{"formula": "fragmentation Ta(HBr)(NH)Br(a) → Ta(NH)Br(a) + HBr(a) on (10-11)-oriented ε-TaN with nitrogen termination", "xc": "harmonic transition-state theory on optB88-vdW//rev-vdW-DF2", "remark": "the same calculation in rev-vdW-DF2 missed its lab check on barriers; the saddle is mainly another motion than the bond's breaking; further bonds break past the saddle", "log10 kf(200 °C) in s⁻¹": 7.5, "log10 kf(300 °C) in s⁻¹": 8.4, "log10 kf(400 °C) in s⁻¹": 9.0, "log10 kb (s⁻¹ per site, unit coverages) at 300 °C": 4.9}
{"formula": "the reaction CF2O* → CF2* + O* on Ru(0001)", "xc": "harmonic transition-state theory on optB88-vdW//rev-vdW-DF2", "remark": "the same calculation in rev-vdW-DF2 missed its lab check on barriers", "log10 kf(200 °C) in s⁻¹": 5.9, "log10 kf(300 °C) in s⁻¹": 7.2, "log10 kf(400 °C) in s⁻¹": 8.1, "log10 kb (s⁻¹ per site, unit coverages) at 300 °C": 1.9, "log10 of the reactive uptake coefficient per gas-surface collision at T = 300 °C": -2.2}
{"formula": "reaction Rh(acac)(CO)2* → Rh(CH3C(O)CHC(CH2)O)(CO)2* + H* on Rh(111) precovered with 10.2 H per nm²", "case": "1.57 nm² cell, acac: acetylacetonate", "xc": "harmonic transition-state theory on rev-vdW-DF2", "remark": "this method missed its lab check on clean surfaces' barriers; may be too fast, as any rise to the separated fragments isn't counted", "log10 kf(200 °C) in s⁻¹": 9.3, "log10 kf(300 °C) in s⁻¹": 9.8, "log10 kf(400 °C) in s⁻¹": 10.2, "log10 of the reactive sticking probability at 300 °C, assuming no blocking by the layer": 0.0}
{"formula": "reaction Mo(CH3NCH2)(N(CH3)2)3* → Mo(N(CH3)2)3* + CH3NCH2* on Mo(110)", "xc": "harmonic transition-state theory on optB88-vdW//rev-vdW-DF2", "remark": "the same calculation in rev-vdW-DF2 missed its lab check on barriers", "log10 kf(200 °C) in s⁻¹": 9.5, "log10 kf(300 °C) in s⁻¹": 10.2, "log10 kf(400 °C) in s⁻¹": 10.7, "log10 kb (s⁻¹ per site, unit coverages) at 300 °C": -0.9}
{"formula": "elementary step CH₂OH* + * → CHOH* + H* on Co(0001)", "xc": "harmonic transition-state theory on optB88-vdW//rev-vdW-DF2", "remark": "the same calculation in rev-vdW-DF2 missed its lab check on barriers", "log10 kf(200 °C) in s⁻¹": 9.3, "log10 kf(300 °C) in s⁻¹": 10.0, "log10 kf(400 °C) in s⁻¹": 10.5, "log10 kb (s⁻¹ per site, unit coverages) at 300 °C": 7.2}
{"formula": "Al(CH₃)Cl₂* → AlCl₂* + CH₃* on Al/Ir-terminated IrAl(110)", "xc": "harmonic transition-state theory on rev-vdW-DF2", "remark": "this method missed its lab check on barriers; an earlier saddle may be higher; only an estimate, as no saddle converged", "log10 kf(200 °C) in s⁻¹": 11.1, "log10 kf(300 °C) in s⁻¹": 11.3, "log10 kf(400 °C) in s⁻¹": 11.4, "log10 kb (s⁻¹ per site, unit coverages) at 300 °C": 9.2, "log10 of the reactive uptake coefficient per gas-surface collision at T = 300 °C": 0.0}
{"formula": "reaction of surface-bound MoF₆ with one hydrogen adatom that leaves MoF₅ and HF adsorbed on the Mo/N-terminated (001) face of beta-phase Mo₂N", "xc": "harmonic transition-state theory on RPBE//rev-vdW-DF2", "remark": "the saddle has no imaginary mode on a rigid slab; a lower path, on which other bonds change too, may exist", "log10 of the forward rate coefficient in s⁻¹ per surface site at 200 °C, for unit coverages of the reactants": -4.5, "log10 of the forward rate coefficient in s⁻¹ per surface site at 300 °C, for unit coverages of the reactants": -1.9, "log10 of the forward rate coefficient in s⁻¹ per surface site at 400 °C, for unit coverages of the reactants": 0.0}
{"formula": "elementary step CHCHCHCHC* + * → CHCCHCHC* + H* on Ni(111)", "xc": "harmonic transition-state theory on r²SCAN+rVV10//rev-vdW-DF2", "remark": "the same calculation in rev-vdW-DF2 missed its lab check on barriers", "log10 kf(200 °C) in s⁻¹": 4.2, "log10 kf(300 °C) in s⁻¹": 5.8, "log10 kf(400 °C) in s⁻¹": 7.0, "log10 kb (s⁻¹ per site, unit coverages) at 300 °C": 3.9}
{"formula": "reaction IrO(EtCp)* → IrO* + (EtCp)* on Ir(111)", "xc": "harmonic transition-state theory on RPBE//rev-vdW-DF2", "remark": "a much lower path may exist; DFT didn't follow the whole path", "log10 kf(200 °C) in s⁻¹": -2.6, "log10 kf(300 °C) in s⁻¹": 0.0, "log10 kf(400 °C) in s⁻¹": 1.9, "log10 kb (s⁻¹ per site, unit coverages) at 300 °C": -5.1}
{"formula": "the reaction SiH2F* → SiH2* + F* on Mo/Si-terminated tetragonal MoSi2(110)", "xc": "harmonic transition-state theory on rev-vdW-DF2", "remark": "this method missed its lab check on barriers", "log10 kf(200 °C) in s⁻¹": 4.0, "log10 kf(300 °C) in s⁻¹": 5.7, "log10 kf(400 °C) in s⁻¹": 6.8, "log10 kb (s⁻¹ per site, unit coverages) at 300 °C": 6.5}
{"formula": "elementary step Si(CH₃)₂* + * → SiCH₃* + CH₃* on Cu(111)", "xc": "harmonic transition-state theory on RPBE//rev-vdW-DF2", "log10 kf(200 °C) in s⁻¹": 0.1, "log10 kf(300 °C) in s⁻¹": 2.2, "log10 kf(400 °C) in s⁻¹": 3.7, "log10 kb (s⁻¹ per site, unit coverages) at 300 °C": 9.5}
{"formula": "H loss from SiH₂I₂* to give SiHI₂* and H* on the Si-terminated (111) facet of CoSi₂ already carrying 16.1 Si adatoms per nm²", "case": "cell cross-section 1.12 nm^2", "xc": "harmonic transition-state theory on RPBE//rev-vdW-DF2", "remark": "the reactant is unbound in this method, so this means little", "log10 kf(200 °C) in s⁻¹": 7.4, "log10 kf(300 °C) in s⁻¹": 8.3, "log10 kf(400 °C) in s⁻¹": 9.0}